Simulation summary

| Crystal | Space group | Functional | Remark | D(E) averaged from about 0.4 eV below to about 0.4 eV above E_F [states/eV per atom] |
|---|---|---|---|---|
| BaNbS3 | P6_3/mmc, #194 | r2SCAN | doubtful: the average over energy may be far from the value at the Fermi level itself, and can even change the other way | 0.401 |